Simulation summary

Crystal, Case, Theory, Remark, Result
"trimethylsilylated α-cristobalite SiO2(101) (2.4 OSiMe3/nm², 2.4 OH/nm²)", "C atom (in a molecule with no bond to the surface; bonded to 3 H and C; one of 3 alike) of intact adsorbed tBuCOOH, coverage 0.61 per nm²", r2SCAN+rVV10, "one of several forms of this termination; at best metastable, as a reacted form is lower", bond length C-H 1.09 Å; bond length C-C 1.54 Å; height above the adsorbate-free surface's top heavy atom 2.0 Å
hydroxylated (-111) surface of monoclinic ZrO2 with 4.5 bridging OH groups per nm², "C atom (bonded to 3 H and S) of intact adsorbed MeSO3H, coverage 0.75 per nm²", r2SCAN+rVV10, "at best metastable, as a reacted form is lower; a bond of the surface opens", bond length C-H 1.09 Å; bond length C-S 1.75 Å; height above the adsorbate-free surface's top heavy atom 2.9 Å
bare (0001) face of beta-Si3N4, "C atom (bonded to H, O and 2 C) of intact adsorbed AlMe2(OiPr), coverage 0.67 per nm²", r2SCAN+rVV10, "the surface is metastable, as it has a lower form; at best metastable, as a reacted form is lower", bond length C-H 1.09 Å; bond length C-O 1.49 Å; bond length C-C 1.51 Å; height above the adsorbate-free surface's top heavy atom 2.2 Å
"distorted, bare (100) slab of cubic TaN", "C atom (bonded to H, C and S, and to Ta of the surface; one of 2 alike) of intact adsorbed thiophene, coverage 0.65 per nm²", r2SCAN+rVV10, "the thin slab distorts; the surface is metastable, as it has a lower form", bond length C-H 1.09 Å; bond length C-C 1.48 Å; bond length C-S 1.87 Å; bond length C-Ta (to the surface) 2.31 Å; height above the adsorbate-free surface's top heavy atom 1.6 Å
bare wurtzite ZnO(10-10), "C atom (in CH3; bonded to 3 H, and to Zn of the surface; one of 2 alike) of the adsorbed product of the step AlMe2* → AlMe* + Me* (earlier: AlMe3 monomer dissociates at its bond to Me), coverage 0.75 per nm²", r2SCAN+rVV10, the product may have lower forms, bond length C-H 1.09 Å; bond length C-Zn (to the surface) 1.95 Å; height above the adsorbate-free surface's top heavy atom 2.2 Å
Ir(111) (clean surface), "C atom (bonded to H, 2 C and Ir; one of 5 alike) of intact adsorbed (1,5-cyclooctadiene)(ethylcyclopentadienyl)iridium, coverage 0.63 per nm²", r2SCAN+rVV10, "partly dissociated, with a bond stretched by over 18%", bond length C-H 1.11 Å; bond length C-C 1.45 Å; bond length C-Ir 2.16 Å; height above the adsorbate-free surface's top heavy atom 2.9 Å